Computed values

| Crystal | Symmetry | System | Method | Work function φ [eV] |
|---|---|---|---|---|
| orthorhombic TmNiGe3 (thulium nickel germanide) | Cmmm | (131)-oriented surface, without spin polarization | r2SCAN | 4.1 |